Simulation summary

r²SCAN run on α-Al2O3, defect pair of La substituting for Al and Hf substituting for Al (LaAl–HfAl), in its lowest form at each charge (remark: not checked against measurements) finished: charge-state -1 relaxation volume, Fermi level pinned to the valence band edge = 33.6 Å^3, relaxation volume ΔV_rel of the -1 charge state, Fermi energy at the conduction band edge = 25.7 Å^3
DD-r2SCAN run on gallium arsenide (GaAs), Nb substituting for Ga (NbGa), in its lowest form at each charge finished: relaxation volume of the defect with charge 0 = 8.7 Å^3, formation energy sensitivity to equibiaxial tensile strain in the (001) plane for the defect with charge 0, ∂E_form/∂ε = -47 meV/%, ∂E_form/∂ε for [110] uniaxial loading with free lateral relaxation, tensile strain positive, charge 0 = -23 meV/%